Computed values

DFT (PBEsol) predicts that MnFeSi4 in P4/mmm has a magnetic moment of 0.0 μB per atom.
OFR2 gives MnPt3Ga2 in P-3m1 (remark: not the ground state) a magnetic moment of 0.7 μB per atom.
HSEsol predicts that VAu5 in P2/m, #10 has a magnetic moment of 0.0 μB per atom.
DFT-LDA gives L21 MnRh2Al a magnetic moment of 1.0 μB per atom.